* RhAl (space group Pm-3m), Sn migration by the vacancy mechanism, starting from Sn on Rh's site and a vacancy of Rh, whose lowest pair has Sn moved to Al's site, rich limits set by the pure elements or spontaneous vacancies, ignoring other compounds: RPBE on r2SCAN geometries (remark: the same calculation in r2SCAN missed its lab check; may not be converged with the cell's size; an upper bound; diffusion in real samples may be far faster) E$_{a}$ for diffusion, equilibrium c$_{v}$, Rh-rich 4.32 eV, E$_{a}$ for diffusion, equilibrium c$_{v}$, Al-rich 2.73 eV